Formula, Space group, Theory, Remark, Bulk modulus [GPa]
H1 I1 Rb2 Se1, P21/m, PET-OMAD-S+D3(BJ) (machine-learned potential), doubtful: it relaxed to a cell whose proportions differ from the given one's by over 8%, 12